When vacancy-assisted Hf migration in NiSi (nickel monosilicide) (Pnma) (Ni-substitutional, in a pair with V_Ni, axes chosen so that c > a > b, rich limits at Δμ_i = 0 or zero vacancy formation energy, whichever is reached first, without other compounds) is calculated with PBEsol on r2SCAN geometries (remark: the same calculation in r2SCAN missed its lab check; an upper bound; diffusion in real samples may be far faster), the E_a for diffusion, equilibrium c_v, Ni-rich is 3.49 eV and the E_a for diffusion, equilibrium c_v, Si-rich is 2.31 eV.
We ran HISS on V_O defect in the interface region of a-ZrO₂ on a-Al₂O₃ (5.4 Å into the amorphous ZrO2 from interface 1, total charge 0, reaction: the O vacancy + H2 → 2 H on its cations) (remark: one path at one site in one model; the start was held apart, and is no minimum; the H2 is bound to the site; not checked against measurements) and found that its ΔE_rxn is -1.76 eV.
We ran r2SCAN-D4/SMD//B3LYP-D4 on the attack of H₂SO₄(aq) that breaks the Si–N bond of Si(OH)₃-NH₂ (a cluster representing silicon nitride) (3 additional explicit water molecules, 1 M preassociated etchant, associative pathway) (remark: this method missed its lab check) and found that its Gibbs free energy of association of the separated reactants into the reactant complex at 25 °C is -30.4 kJ/mol.
We ran r2SCAN ΔSCF on r2SCAN+rVV10 geometries on a surface Co atom (bonded to 9 Co, and to O of the adsorbate; 0.1 Å above the adsorbate-free surface's top heavy atom; one of 2 alike) beside intact adsorbed EtCOOH on bare Co(0001) (coverage 1.19 per nm²) (remark: its lab check passed, but had no case like this; about the mean of a spin-split line) and found that its Co 2p3/2 BE shift from the substrate signal is -0.17 eV, its initial-state contribution to the Co 2p3/2 core-level shift relative to the substrate peak is -0.20 eV and its screening component of the substrate-referenced cobalt 2p3/2 binding-energy shift is 0.03 eV.
When the gas-phase dissociative ionization e⁻ + GaCl2(hfac) → GaCl(hfac)⁺ + Cl + 2 e⁻ (hfac: hexafluoroacetylacetonato) is calculated with PBE0-D3(BJ)//ωB97X-D3(BJ) (remark: not checked against measurements), the reaction threshold energy from thermochemistry at 0 K is 11.62 eV.
We ran r2SCAN+rVV10 on the band of the antisymmetric C-H stretch of CH3 bonded to N (mixed with the C-H stretch of CH3 bonded to N; the 3rd highest in wavenumber of 3 such; 2 modes per cell) at the reacting site after the step Hf(NMe2)4 → Hf(NMe2)3* + NMe2* on bare AlN(101̄0) surface (0.9 nm² surface cell) (remark: the product may have lower forms) and found that its lower end of the band's harmonic frequency range is 2945 cm-1, its position of the band's highest-lying mode in the harmonic approximation is 2960 cm-1, its harmonic vibrational frequency for an electric field normal to the surface is 2959 cm-1 and its harmonic frequency for in-plane polarization is 2948 cm-1.
We ran r2SCAN-D4/SMD//B3LYP-D4 on the aqueous Ge(SiH₃)(OH)₂-SiH₃ + HF₂⁻ reaction (Ge–Si cleavage, SiGe cluster model) (explicit solvation by 6 further H2O, 1 mol dm⁻³ etchant, by an associative mechanism) (remark: this method missed its lab check; ωB97M-V's barriers for Ge and SiGe are far above those from measured etch rates) and found that its Δ‡G at 25 °C (greatest increase from the reactants or any preceding local minimum) is 133.6 kJ/mol and its log₁₀(k_TST/s⁻¹) per bond (25 °C, [etchant] = 1 M) is -10.6.
When interstitial Ar in BN (F-43m) is calculated with DFT-HSE06 (remark: the carriers may be the host's own; a lower state may be missing; this method missed its lab check), the maximum stable charge state, q_max is 2 e and the minimum stable charge state is -2 e.
When monolayer WS2 on a polar monolayer of α-In2Se3 (√7×√7 on 2×2 cells, rotated by 19°, the polar layer strained to fit, the polar layer's dipole towards WS2, which lies on its fourfold side) is calculated with HSE06 on r2SCAN+rVV10 geometries (remark: not checked against measurements), the calculated energy band gap is 1.4 eV.
When In-doped rutile TiO₂ with 1 In replacing Ti and 1 interstitial Li per 16 formula units (stress-free P1 cell, most stable atomic arrangement found, axes from the ideal rutile unit cell (a ≤ b)) is calculated with PBEsol on r2SCAN+rVV10 geometries (remark: not checked against measurements; the rutile cell can't hold a distortion that may lower it), the mean Z*_aa(Ti) is 5.81 e, the average Born effective charge of Ti along the b axis is 5.94 e, the mean Z*_cc(Ti) is 7.26 e, the mean Z*_aa(In) is 3.92 e, the average Born effective charge of In along the b axis is 3.89 e and the mean Z*_cc(In) is 4.00 e.
When N at an interstitial site in ordered In₀.₂₅Al₀.₇₅P (P4̄3m) (alloy with an ordered atomic arrangement) is calculated with r2SCAN with HSE06 band edges (remark: a lower state may be missing), the 0–0 transition energy for hole capture starting from charge state -1 is 1.40 eV, the relaxation energy for hole capture in charge state -1 is 0.53 eV, the average phonon energy for hole capture in charge state -1 is 47 meV, the S (Huang–Rhys, lower bound) for h⁺ capture at q = -1 is 11.2, the classical activation barrier to radiationless hole capture at a centre of charge -1 is 0.36 eV and the PL FWHM (300 K, hole capture, initial charge -1) is 0.44 eV.
We ran DFT-r2SCAN on a monolayer of NbOI₂-structured NbOFCl with its F above and its Cl below (relaxed from a polar start) (remark: not checked against measurements; another form is lower than the polar one) and found that its periodicity along the metal-oxygen chain axis is 3.850 angstrom, its lattice parameter along the halogen-bridged axis is 6.358 angstrom, its thickness t between the top and bottom planes of atoms is 3.50 angstrom, its metal dimerization d_long − d_short across the halogen bridges is 0.704 angstrom, its in-plane 2D electric polarization is 133 pC/m and its electrostatic potential difference (top vacuum minus bottom vacuum) is -0.942 V.
When In on Si's site with added H near the interface of pseudomorphic Si0.75Ge0.25 on Si(001) (distance from interface 1 into the Si₀.₇₅Ge₀.₂₅: 3.4 Å) is calculated with DFT-HSE06 (remark: one site in one model; one charge is only metastable; the passivant doesn't stay bonded at the defect; this method missed its lab check), the E_t − E_v (0/-2), Si₀.₇₅Ge₀.₂₅ is 1.20 eV.
When the ligand transfer F* + Hhfac → hfac* + HF, which hands hfac to a top Sn atom (originally bonded to 6 F) on SnF₄(001) (1.65 nm² supercell) is calculated with rev-vdW-DF2//r2SCAN+rVV10 (remark: r2SCAN+rVV10 missed its lab check on barriers; a higher saddle may lie on the way; a more strongly bound state lies off this path), the overall energy barrier, desorption included (largest energy rise from any state to any later state) is 0.78 eV.
We ran optB88-vdW//rev-vdW-DF2 on HCOOH on the Ru(0001) surface at a p-cymene precoverage of 0.6 molecules nm⁻² (1.59 nm² cell, cymene: p-cymene) (remark: the same calculation in rev-vdW-DF2 missed its lab check on clean surfaces; the clean surface's cell may differ in width) and found that its adsorption energy penalty vs. the clean surface (positive = weaker binding) is 0.03 eV.
We ran r2SCAN+rVV10 on wurtzite-structure AlN containing 8.33 at.% magnesium and 8.33 at.% hafnium relative to total cations (+1% biaxially strained (0001) film, disorder represented by a single Al₄₀Mg₄Hf₄N₄₈ SQS, concerted polarization flip through the flat-layered hexagonal structure) and found that its mean anion travel with respect to the cation sublattice is 1.085 angstrom and its effective charge per anion over the polarization reversal path is -3.01 e.
When the reaction C=C + NH3 → C(NH2)-CH of one molecule with one C=C bond in amorphous hydrogenated carbon (a-C:H) containing 36 at.% hydrogen (C₉₆H₅₄ model) (at one 1.34 Å bond picked as typical, with the attacked C bonded to 1 H and 2 C, and the double bond's other C to 3 C at angles of 117° and 126° to the bond, in the product) is calculated with r2SCAN+rVV10 (remark: the glass is a bond-switching model), the QTAIM charge of the attacked C center is 0.44 e, the QTAIM charge of the other C of the double bond is 0.06 e, the Bader charge on the N atom of the molecule is -1.20 e and the q_Bader(transferred H) is -0.02 e.
We ran DFT-r2SCAN on a vacancy of Mo next to interstitial H in 2H-MoS2 (P63/mmc) (2H polytype, at the measured lattice, charge -3, atom: Mo with 6 S at 2.35 to 2.41 Å, 3.2 Å from the defect) and found that its QTAIM atomic charge of Mo in the ground state is 1.28 e and its Δq_Bader(Mo) relative to the pristine bulk is 0.04 e.
We ran DFT-r2SCAN on Li at an interstitial site in ZrSiO₄ (zirconium(IV) silicate) (I4₁/amd) (at the global minimum of its migration energy profile) (remark: not checked against measurements) and found that its charge-state +1 relaxation volume, Fermi level pinned to the valence band edge is 4.0 Å³ and its relaxation volume in charge state +1 with the Fermi level at the conduction band minimum is 8.5 Å³.
When the recoil ejection of Cl from the surface of initially adsorbate-free Al(110) slab with Cl added at an areal density of 1.1 nm⁻² (PKA: outermost Cl with 1 Cl–Al bond to the surface, E_PKA = 4.867 eV, direction: outward normal, cell: 0.90 nm², temperature: 0 K, one trajectory) is calculated with r2SCAN molecular dynamics (remark: the fragment may still share charge with the slab where its flight was stopped), the ΔE_pot(t = 111.29 fs) is 3.97 eV.
We ran DFT-HSE06 on a pair made of Ca incorporated on the Al sublattice and Cl incorporated on the O sublattice in α-aluminium oxide (charge +1, spin 1/2, about C1 symmetry, nucleus: Cl with 3 Al at 2.13 to 2.24 Å and 1 Ca at 2.51 Å, part of the defect, 6.03 Å from the atom with the most spin) and found that its ³⁵Cl NQCC is 16.3 MHz, its EFG asymmetry parameter η is 0.87, its integrated spin magnetization in the atom's Voronoi volume is 0.002 electrons and its spin-up minus spin-down p occupation in the atom's PAW sphere is 0.002 electrons.
When gaseous InH2Me (name: dihydrido(methyl)indium) is calculated with binary-encounter-Bethe (BEB) theory on G0W0 levels//ωB97X-D3(BJ) (remark: this method missed its lab check), the maximum total electron-impact ionization cross section is 8.66 Å².
When gas-phase abstraction from Pt(CH₃)₂(CO)₂ by atomic oxygen to form Pt(CH₂)(CH₃)(CO)₂ and OH is calculated with ωB97X-D3(BJ), the ΔS‡(298 K, 1 bar) from separated reactants on the triplet surface is -117.9 J/(mol K) and the ΔZPE‡ relative to separated reactants (triplet path) is -14.9 kJ/mol.
When vanadium incorporated on the Ga sublattice in monoclinic gallia (gallium site having 6 oxygen neighbours, mean distance 2.00 Å, excess of spin-up over spin-down worth 0 μB at charge +2 and 1 μB at charge +1, charge +2 relaxed to a metastable form) is calculated with DFT-r2SCAN (remark: such values missed their lab check), the reorganization energy in charge state +2, from the optimized geometry of charge state +1 is 0.89 eV, the Huang–Rhys factor in charge state +2, starting from the geometry of charge state +1 is 22, the effective phonon energy ħΩ in charge state +2, along the +2/+1 configuration coordinate is 33 meV, the reorganization energy in charge state +1, from the optimized geometry of charge state +2 is 1.02 eV, the Huang–Rhys factor in charge state +1, starting from the geometry of charge state +2 is 25 and the effective phonon energy ħΩ in charge state +1, along the +2/+1 configuration coordinate is 34 meV.
When MoCl4 adsorbed on Mo/Si-terminated tetragonal MoSi2(110) is calculated with RPBE//rev-vdW-DF2 (remark: the same calculation in rev-vdW-DF2 missed its lab check), the adsorption energy (negative values indicate binding) is -3.08 eV and the ΔE_f (vs. Mo(s), HCl(g), H₂(g)) is -3.77 eV.
When CH2 adsorbed on Ir(100) is calculated with rev-vdW-DF2, the q_ads (Bader) is -0.20 e, the work function change upon adsorption at one adsorbate per 1.19 nm² is -0.18 eV and the wavenumber of the stiffest harmonic adsorbate mode is 3037 cm-1.
We ran r2SCAN+rVV10 on the reaction O(surface) + H2S(g) → S(surface) + H2O(g) on initially bare anatase TiO2(001), after replacing 7.0 O per nm² by S (1.28 nm² cell) (remark: not checked against measurements; the starting surface has a lower form) and found that its ΔE_r averaged over the coverage interval starting at 5.5 nm⁻² and ending at this coverage is 0.34 eV.
We ran r2SCAN+rVV10 on the band of the Si-O stretch of OH bonded to Si (mixed with the Si-O stretch of O bonded to Hf and Si; one mode per cell) at the reacting site before the step O-H* + (O)2HfCl2* → (O)3HfCl* + HCl (earlier: HfCl4 binds at O-H and loses Cl as HCl, then the grafted group loses Cl as HCl to another O-H) on amorphous SiO₂ with 4.1 OH/nm² (1.5 nm² surface cell) (remark: not checked against measurements; one small patch, and a learned potential made the glass) and found that its infrared intensity I_⊥ (per cell, field perpendicular to the surface plane) is 0.1 km/mol.
We ran DFT-PBEsol on a 4-atom Mn cluster on bare β-Si3N4(0001) (lowest form found, unreacted with the surface) (remark: the same calculation in r2SCAN+rVV10 missed its lab check; an atom lies within the surface; its magnetic state differs between methods; the surface is metastable, as it has a lower form; the flat form isn't level) and found that its ΔE for detaching one adatom to infinite separation on the surface is -0.69 eV.
We ran TASK on r2SCAN geometries on Ge-doped Zn₂SnO₄ (P₄₁₂₂) with 3.12% of the Zn sites substituted (7.7×10²⁰ cm⁻³) (neutral dopants periodically arranged on sites of symmetry 2 with 6-fold oxygen coordination, undoped lattice constants from r2SCAN, SOC omitted) (remark: not checked against measurements; another form is close in energy, and other methods may prefer it) and found that its band velocity at E_F normalised to the undoped value after correction for band folding by the dopant array is 1.02, its unfolded spectral weight at the Fermi level is 93 %, its site-projected band weight on Ge (Fermi surface) is 2.3 % and its site-projected band weight at the Fermi surface (replaced atom, before doping) is 0.5 %.
When an In atom (bonded to 6 O; 3.28 Å from the defect) at interstitial H (charge -1; as a hydroxyl; nearest metals In at 2.6 Å, In at 2.7 Å, In at 2.8 Å, Zn at 3.2 Å and In at 3.2 Å) in amorphous In-Ga-Zn oxide (In:Ga:Zn = 4:1:1) is calculated with DFT-r2SCAN (remark: not checked against measurements; a learned potential made the glass; it may ionize in a larger cell; metals trap two of the electrons, and in HSE06 such forms are almost never as stable as charge +1; without the cell's charged background, about 0.2 eV higher per unit of positive charge; with the core hole its sign may differ), the initial-state In 1s core-level binding energy shift relative to the In average in the defect-free film is 0.32 eV and the In 1s binding energy shift without final-state effects, relative to the same atom in the absence of the defect is -0.11 eV.
When planar-constrained hexagonal h-GaN with 8.33% of the cations replaced by Ca and 8.33% by Sn (σ = 0, single SQS configuration, Ga₄₀Ca₄Sn₄N₄₈) is calculated with HSE06 on r2SCAN+rVV10 geometries (remark: not checked against measurements), the highest occupied level relative to that of the wurtzite phase, aligned at the anions is 0.41 eV and the ΔCBM vs. wurtzite, anion alignment is 0.05 eV.